DFT results

formula  case  method  remark  ΔE_B(In 1s, initial state) with respect to the pristine-film In average [eV]  initial-state ΔBE(In 1s) vs. the same atom without the defect [eV]
amorphous InGaZnO4 of low density (5.24 g/cm³)  In atom (with a share of the trapped electrons; neighbours O at 2.09, 2.14 and 2.18 Å; nearest metal In at 2.90 Å; 3.9 Å from the defect) at an O vacancy holding one H (charge -1; as H on metal; the missing O was bonded to 2 Ga and 1 Zn; nearest metals Ga at 1.8 Å, Ga at 1.9 Å, Zn at 2.4 Å, Zn at 3.1 Å and Zn at 3.3 Å)  DFT (r2SCAN)  not checked against measurements; a learned potential made the glass; metals trap two of the electrons, and in HSE06 such forms are almost never as stable as charge +1; without the cell's charged background, about 0.2 eV higher per unit of positive charge; with the core hole its sign may differ  -0.04  0.35
amorphous phase of In-Ga-Zn-O with 4:1:1 cation stoichiometry  In atom (bonded to 5 O; 2.42 Å from the defect) at an O vacancy (charge +2; the missing O was bonded to 3 In and 1 Ga; nearest metals In at 2.2 Å, Ga at 2.2 Å, In at 2.4 Å, In at 2.7 Å and Zn at 3.0 Å)  DFT (r2SCAN)  not checked against measurements; a learned potential made the glass; includes a lasting rearrangement of the glass; without the cell's charged background, about 0.2 eV higher per unit of positive charge; with the core hole its sign may differ  0.46  0.51
amorphous In-Ga-Zn oxide (In:Ga:Zn = 10:1:1)  In atom (bonded to 6 O; to 5 O without the defect; 3.85 Å from the defect) at an O vacancy holding one H (charge -1; as H on metal; the missing O was bonded to 3 In; nearest metals In at 2.1 Å, In at 2.2 Å, In at 2.3 Å, In at 2.6 Å and In at 3.6 Å)  DFT (r2SCAN)  not checked against measurements; a learned potential made the glass; it may ionize in a larger cell; metals trap two of the electrons, and in HSE06 such forms are almost never as stable as charge +1; without the cell's charged background, about 0.2 eV higher per unit of positive charge; with the core hole its sign may differ  -0.50  -0.57